Computed values

| crystal | system | theory | remark | thermochemical onset at 0 K [eV] |
|---|---|---|---|---|
| electron-attachment-induced dissociation of gaseous TaH into H⁻ and a neutral tantalum atom | - | CCSD(T)//ωB97X-D3(BJ) | not checked against measurements; a ground state's spin is unsure; an atom's spin-orbit lowering may be too small | 1.63 |
| gas-phase ion-pair dissociation e⁻ + BBr2 → BBr⁺ + Br⁻ + e⁻ | - | B2GP-PLYP-D3(BJ)//ωB97X-D3(BJ) | not checked against measurements | 9.10 |
| the gas-phase dissociative electron attachment e⁻ + SiF(NHMe) → SiF + NHMe⁻ | - | ωB97M-V//ωB97X-D3(BJ) | not checked against measurements | 4.05 |
| Cl atom elimination from LaCl3(OH2) upon gas-phase electron capture to leave the LaCl2(OH2)⁻ anion | - | PBE0-D3(BJ)//ωB97X-D3(BJ) | not checked against measurements | 4.54 |
| ionizing collision of an electron with a free CClBr3 molecule producing CClBr2 + Br⁺ + 2e | - | PBE0-D3(BJ)//ωB97X-D3(BJ) | - | 13.90 |
| dissociative electron capture by W(OH) in the gas phase to form W⁻ and OH | - | CCSD(T)//ωB97X-D3(BJ) | not checked against measurements; includes a large, rough spin-orbit shift; a ground state's spin is unsure | 3.38 |
| the gas-phase dissociative electron attachment e⁻ + n-C5H12 → nBu + CH3⁻ | parent molecule: pentane | CCSD(T)//ωB97X-D3(BJ) | not checked against measurements | 3.71 |
| gas-phase dissociative ionization e⁻ + Al(OiPr)2 → Al(OiPr) + OiPr⁺ (rearranged) + 2 e⁻ | - | PBE0-D3(BJ)//ωB97X-D3(BJ) | not checked against measurements | 8.38 |
| gas-phase ion-pair formation e⁻ + TeMeCl → TeMe⁺ + Cl⁻ + e⁻ | - | CCSD(T)//ωB97X-D3(BJ) | not checked against measurements | 7.39 |
| O2CH⁻ formation via Fe atom loss upon electron attachment to gas-phase Fe(O2CH) | - | ωB97M-V//ωB97X-D3(BJ) | not checked against measurements; a ground state's spin is unsure | 0.10 |
| gas-phase ion-pair formation e⁻ + Al(iPr)2 → Al(iPr)⁺ + iPr⁻ + e⁻ | - | B2GP-PLYP-D3(BJ)//ωB97X-D3(BJ) | not checked against measurements | 8.92 |
| gas-phase dissociative electron attachment e⁻ + AcOMe → CH3OCO⁻ + CH3 | parent molecule: methyl acetate | r2SCAN-D4//ωB97X-D3(BJ) | not checked against measurements | 2.60 |
| dissociative electron attachment to gas-phase SiClBrI yielding I⁻ and SiClBr | - | ωB97M-V//ωB97X-D3(BJ) | not checked against measurements | -1.71 |
| gas-phase dissociative ionization e⁻ + CrO2HEt → CrO2Et + H⁺ + 2 e⁻ | - | PBE0-D3(BJ)//ωB97X-D3(BJ) | not checked against measurements; the double hybrid and the other functionals disagree | 15.66 |
| gas-phase dissociative electron attachment e⁻ + FeCp(CO)2 → Fe(CO)2 + Cp⁻ | - | PBE0-D3(BJ)//ωB97X-D3(BJ) | not checked against measurements | 2.10 |
| the gas-phase dissociative ionization e⁻ + Sn(NEtMe)2 → Sn(NEtMe)⁺ + NEtMe + 2 e⁻ | - | B2GP-PLYP-D3(BJ)//ωB97X-D3(BJ) | not checked against measurements | 8.65 |
| EI fragmentation WCl(OH) + e⁻ → [OH]⁺ + WCl + 2e⁻ (gas phase) | - | CCSD(T)//ωB97X-D3(BJ) | not checked against measurements; a ground state's spin is unsure | 18.03 |
| H-atom loss on electron ionization of gaseous BH2(NCO) (products: BH(NCO)⁺ + H + 2 e⁻) | - | CCSD(T)//ωB97X-D3(BJ) | not checked against measurements | 11.32 |
| gas-phase dissociative electron attachment e⁻ + AuMe(N2) → Au(N2)⁻ + CH3 | - | CCSD(T)//ωB97X-D3(BJ) | not checked against measurements | 0.89 |
| gas-phase dissociative electron attachment e⁻ + GeCl2(OtBu) → GeCl2⁻ + OtBu | - | B2GP-PLYP-D3(BJ)//ωB97X-D3(BJ) | not checked against measurements | 0.46 |
| gas-phase dissociative ionization e⁻ + GaMe2(NMe3) → GaMe2⁺ + NMe3 + 2 e⁻ | - | ωB97M-V//ωB97X-D3(BJ) | not checked against measurements | 6.61 |
| ionizing collision of an electron with a free P(O)H2 molecule producing PH2 + O⁺ + 2e | - | r2SCAN-D4//ωB97X-D3(BJ) | not checked against measurements | 18.45 |
| gas-phase ion-pair formation e⁻ + SiEt(OMe)2 → SiEt(OMe)⁺ + OCH3⁻ + e⁻ | - | CCSD(T)//ωB97X-D3(BJ) | not checked against measurements | 9.65 |
| the gas-phase dissociative electron attachment e⁻ + IrMe(CO) → Ir(CO) + CH3⁻ | - | ωB97M-V//ωB97X-D3(BJ) | not checked against measurements | 2.19 |